Simulation summary

DFT (r2SCAN) run on AsTa (I41md), unsupported (001) film with a thickness of 2.93 nm, made, 20 atomic planes, asymmetric termination (top: Ta), 300 K, I ∥ in-plane <100> axis of lower conductance, from atomic-sphere weights (remark: magnetic here, unlike the bulk, perhaps spuriously) finished: proportion of conductance from surface states in the ballistic limit (weight within 5 Å of the surface exceeding 75%) = 39 %